First-principles data

Formula & Method & Remark & Result \\
\hline
interface of indium phosphide with HgCdS (6.25% Hg), coherently strained to (110)-oriented InP & HSE06 with spin–orbit coupling & this method failed a lab check: barrier for electrons & CBO (second layer relative to the first layer) -0.260 eV \\
Ni3Sn4(001) on top of iron(100) & r2SCAN+rVV10 & - & work per unit area to separate the interface into two free surfaces 3.46 J m-2; shortest nearest-neighbour distance across the interface 2.46 Å; contact potential difference (CPD) 0.601 eV \\